1. TlI-type thallium(I) chloride in Cmcm: PET-OMAD-S (machine-learned potential) polycrystalline shear modulus in the Voigt-Reuss-Hill approximation 5.50 GPa, VRH-averaged elastic modulus E 15.08 GPa, total energy with respect to the NaCl-type structure -2.64 meV atom⁻¹, Poisson's ratio (Hill) 0.370, longitudinal sound speed in the polycrystalline material 1.974 km/s, shear sound speed (polycrystalline) 0.897 km/s [lab value: TlCl (CsCl type, Pm-3m): shear modulus 9.24 GPa (300 K, Hill average from single-crystal constants, ultrasonic pulse), Poisson's ratio 0.324 (298 K, Hill average from single-crystal constants, ultrasonic pulse), transverse speed of sound 1.147 km/s (300 K, Hill average from single-crystal constants, ultrasonic pulse); TlCl (Pm-3m): Young's modulus 25 GPa, longitudinal speed of sound 2.26 km/s (298 K)]
2. Sc4InYN6 in Cm: PET-OMAD-S (machine-learned potential) polycrystalline shear modulus in the Voigt-Reuss-Hill approximation 126.8 GPa, VRH-averaged elastic modulus E 310.2 GPa, Poisson's ratio (Hill) 0.223, longitudinal sound speed in the polycrystalline material 8.086 km/s, shear sound speed (polycrystalline) 4.830 km/s, Debye temperature from elastic constants 697.0 K
3. BiSbTe3 in Cm: PET-OMat-S+D3(BJ) (machine-learned potential) polycrystalline shear modulus in the Voigt-Reuss-Hill approximation 16.69 GPa, VRH-averaged elastic modulus E 43.36 GPa
4. zinc-blende SiGe in F-43m: PET-MAD-S 1.6 (machine-learned potential) polycrystalline shear modulus in the Voigt-Reuss-Hill approximation 47.42 GPa, VRH-averaged elastic modulus E 118.3 GPa, relative energy E_rel (reference: P-3m1 structure) -13.22 meV atom⁻¹